DFT results

compound  system  theory  remark  activation barrier for ferroelectric switching [meV per formula unit]  E_reversed − E_initial (dopants fixed in place) [meV per formula unit]  switched charge density along c divided by two (P_s) [μC/cm2]
Gd-doped polar orthorhombic HfO2 (Pca2₁) with Gd on 12.5% of cation sites and charge-compensating vacancies on 3.12% of O sites  (001) film at 0% biaxial strain, one quasi-random Hf28Gd4O62 cell, uniform polarization reversal with oxygen crossing the cation planes, through Pbcm  r²SCAN  not checked against measurements  188.3  27.6  69.9
polar orthorhombic Pca21 phase of ZrO2 codoped with nitrogen on 1.56% and chlorine on 1.56% of the anion sites  stress-free, Zr32O62NCl cell, uniform polarization reversal through the tetragonal structure  r²SCAN+rVV10  not checked against measurements  48.4  3.6  52.4